Computed values

Formula & Space group & System & Functional & Remark & Electron affinity χ [eV] & observed \\
\hline
tetragonal C12H16AgBF4N4O2(0 0 1) surface & P-4, No. 81 & terminated by 2 H, with 2 H, 2 C, 2 H (out of H2N2), C2O, 2 H, 2 C, 2 N (out of H2N2), 2 F and AgB beneath, from the bulk band edges & hybrid DFT (HSE06) & - & -1.8 & - \\
tetragonal HfSiO4(1 0 0) surface & I4_1/amd, No. 141 & O-terminated, with HfSiO2 beneath, from the bulk band edges & DFT (r2SCAN) & - & 2.3 & - \\
tetradymite-type Sb2Te2Se(0001) surface & R-3m, No. 166 & Te-terminated, with Sb beneath, from the bulk band edges & hybrid DFT (HSE06) & - & 4.4 & - \\
Cr2S3 & P-31c & (2-1-14) surface, ending in 3 S over 4 Cr, from the bulk band edges & hybrid DFT (HSE06) & - & 4.8 & - \\
Ba3ZrSn2O9 & P-3m1 & (01-11) surface, ending in ZrSn2O6 over Ba3O3, from the bulk band edges & hybrid DFT (HSE06) & - & 2.2 & - \\
keatite (SiO2) & P43212 & (001) surface, ending in half a plane of O over half a plane of O, O, 3 Si, O, 2 O, 2 O, O, 3 Si, O, 2 O, 2 O, O, 3 Si, O and 2 O, from the bulk band edges & DFT (r2SCAN) & - & 3.7 & SiO2 (phase not stated): electron affinity = 0.9 eV \\
monoclinic Ga2Sr3P4(1 0 1) surface & C2/c, No. 15 & Ga-terminated, with P beneath, from the bulk band edges & DFT (r2SCAN) & - & 2.2 & - \\
rhombohedral Ge2O3(0001) surface & R-3, No. 148 & Ge-terminated, with 3 O beneath, from the bulk band edges & r2SCAN+rVV10 & - & 2.5 & - \\
triclinic V3ZnO8(1 -1 0) surface & P1, No. 1 & O-terminated, with O and V beneath, from the bulk band edges & DFT (r2SCAN) & - & 5.8 & - \\
monoclinic AlCs3O3(1 0 0) surface & P2_1/c, No. 14 & Cs-terminated, with O beneath, from the bulk band edges & DFT (r2SCAN) & - & -0.4 & - \\
rhombohedral Au3Rb3Sb2(01-12) surface & R-3m, No. 166 & terminated by half a layer of RbAu, with Rb beneath, from the bulk band edges & r2SCAN+rVV10 & - & 1.7 & - \\
Ba2FeTaO6 & Fm-3m & (111) surface, ending in half a plane of Fe over BaO3, from the bulk band edges & r2SCAN+U & - & 1.8 & - \\
K3Mo2Br9 & P63/m & (10-10) surface, ending in half a plane of KBr over Br, from the bulk band edges & hybrid DFT (HSE06) & - & 2.7 & - \\
tavorite-type FeSO4F(1 1 -1) surface & C2/c, No. 15 & O-terminated, with S, O and 2 O beneath, from the bulk band edges & hybrid DFT (HSE06) & - & 7.3 & - \\
tetragonal Mg2BaF6(1 0 0) surface & P4/mmm, No. 123 & terminated by half a layer of BaF2, with Mg2F4 beneath, from the bulk band edges & hybrid DFT (HSE06) & - & -0.5 & - \\
MnSb2F12 & P-1 & (011) surface, ending in F over F and F, from the bulk band edges & hybrid DFT (HSE06) & - & 5.6 & - \\
β-TeO2(0 1 0) surface & - & O-terminated, with Te, O and O beneath, from the bulk band edges & hybrid DFT (HSE06) & - & 3.8 & - \\
chalcopyrite GaAgS2(1 1 0) surface & - & S-terminated, with AgGa beneath, from the bulk band edges & DFT (r2SCAN) & - & 4.5 & - \\
triclinic CaNa2P2O7(0 0 1) surface & P-1, No. 2 & NaO-terminated, with O beneath, from the bulk band edges & DFT (r2SCAN) & - & 1.0 & - \\
K2NaAlP2 & Ibam & (011) surface, ending in P over K, from the bulk band edges & r2SCAN+rVV10 & - & 1.8 & - \\
orthorhombic Ir2NbScSb2(0 1 0) surface & Pmn2_1, No. 31 & ScSb-terminated, with Ir beneath, from the bulk band edges & hybrid DFT (HSE06) & - & 3.0 & - \\
α-LaSc3B4O12(0 0 1) surface & - & O-terminated, with O and B beneath, from the bulk band edges & DFT (r2SCAN) & - & 2.1 & - \\
monoclinic BiNdBa2O6(0 0 1) surface & C2/m, No. 12 & terminated by half a layer of Bi, with 2 O beneath, from the bulk band edges & hybrid DFT (HSE06) & 4f levels left out & 1.6 & - \\
monoclinic Ti2Lu2O7(0 0 1) surface & C2/m, No. 12 & terminated by half a layer of O, with Ti beneath, from the bulk band edges & DFT (r2SCAN) & - & 3.5 & - \\